First-principles data

Crystal & Symmetry & Theory & Result \\
\hline
ZrGeSb & No. 129 & r2SCAN & formation energy -0.65 eV per atom \\
Rb$_{2}$WF$_{7}$ & No. 31 & r2SCAN+U shifted to the HSE06 gap & refractive index at long wavelengths 1.51; electronic permittivity 2.27; refractive index at 589 nm 1.53; birefringence at long wavelengths 0.023; birefringence at 589 nm 0.016; onset of direct absorption at 1 per μm 5.83 eV \\
SrRh$_{3}$Sn$_{2}$ & No. 191 & r2SCAN & reflectance (450 nm) 43 %; reflectance (550 nm) 58 %; reflectance (633 nm) 67 %; reflectance (650 nm) 66 % \\
Cr3Mn5 & Cmmm & r2SCAN & colour CIELAB (L*) 63; colour CIELAB (a*) 2; colour CIELAB (b*) -11; colour CIELAB (C*) 11 \\
C$_{3}$H$_{10}$CdCl$_{3}$N & No. 62 & r2SCAN+rVV10 & elastic constant (C44) 7.9 GPa; elastic constant (C55) 7.1 GPa; elastic constant (C66) 5.7 GPa \\
Nd$_{2}$Mn$_{3}$Sb$_{4}$S$_{12}$ & No. 2 & r2SCAN & electrons per atom (filled shells, Nd 5d) 1.8; electrons per atom (filled shells, Mn 3d) 5.3; band centre from the valence band top (filled shells, Mn 3d) -2.81 eV; electrons per atom (filled shells, Sb 5s) 1.9; band centre from the valence band top (filled shells, Sb 5s) -8.43 eV; electrons per atom (filled shells, Sb 5p) 2.3 \\
RbPdI$_{2}$Br$_{6}$ & No. 1 & HSE06 & sizes of the largest moments within atomic spheres (Pd) 0.48 μB; sizes of the largest moments within atomic spheres (Br) 0.12 μB \\
Na2SrPbCl6 & R3 & r2SCAN+rVV10 & distance to the next valence band 0.65 eV \\
Ca3ReO6 & P21/c & r2SCAN & bulk modulus 129 GPa \\
Ba4CaTa3O12 & Im-3m & r2SCAN & computed band gap 0.00 eV \\
La$_{2}$Au$_{3}$Ga$_{5}$ & No. 72 & r2SCAN & mean Bader charge (La) 1.59 e; mean Bader charge (Au) -1.20 e; mean Bader charge (Ga) 0.08 e \\
langasite Ba$_{3}$Fe$_{3}$NbSi$_{2}$O$_{14}$ & - & r2SCAN+U & electrons per atom (filled shells, Si 3p) 0.9; band centre from the valence band top (filled shells, Si 3p) -3.84 eV; electrons per atom (filled shells, O 2p) 5.2; band centre from the valence band top (filled shells, O 2p) -2.24 eV \\
Sc$_{5}$TiP$_{6}$ & No. 12 & r2SCAN & volume 18.1 Å³ per atom \\
Cs2PuI6 & Fm-3m & r2SCAN+rVV10 & magnetic moment 0.00 μB per atom \\
Nb2Rh9Ga & P4/mmm & r2SCAN & electrons per atom (filled shells, Ga 4p) 2.1; band centre from the Fermi level (filled shells, Ga 4p) -3.95 eV \\
CsSrZnCl5 & C2/c & r2SCAN+rVV10 & electron density of states mass 0.47 m_e; effective density of conduction states at 300 K 8.2e+18 per cm³; distance to the next conduction band 0.98 eV; hole mass 5.7 m_e; hole density of states mass 5.3 m_e; effective density of valence states at 300 K 3.1e+20 per cm³ \\